DFT results

According to r2SCAN meta-GGA, interstitial hydrogen in amorphous gallium tin oxide (Ga:Sn = 1:1) (-1 charge state, OH with O bonded to Sn×2 (2.08/2.30 Å), d(H···O) = 1.76 Å to the next O) (remark: a learned potential made the glass; this method's wavenumbers just missed their lab check) has an O-H stretching mode frequency (harmonic) of 3196 cm-1, a length of the O–H bond of 0.991 Å and a net atomic charge of H from Bader analysis of 0.61 e.
According to r2SCAN meta-GGA, interstitial hydrogen in amorphous indium niobium oxide (In:Nb = 5:1) (-1 charge state, OH with O bonded to In×2 (2.17/2.18 Å), d(H···O) = 2.28 Å to the next O) (remark: a learned potential made the glass; this method's wavenumbers just missed their lab check) has an O-H stretching mode frequency (harmonic) of 3713 cm-1, a length of the O–H bond of 0.966 Å and a net atomic charge of H from Bader analysis of 0.57 e.
According to r2SCAN meta-GGA, interstitial hydrogen in amorphous indium silicon oxide (In:Si = 5:1) (+1 charge state, OH with O bonded to In×2 (2.12/2.17 Å), d(H···O) = 1.74 Å to the next O) (remark: a learned potential made the glass; this method's wavenumbers just missed their lab check) has an O-H stretching mode frequency (harmonic) of 3153 cm-1.